Simulation summary

| Crystal | Space group | Theory | Result |
|---|---|---|---|
| Ga5Ca2Ge | Cmcm | DFT-r2SCAN | volume 20.8 Å³ per atom |
| In5Zn2Zr4 | P2/m | DFT-r2SCAN | elastic constant (C46) 6.0 GPa |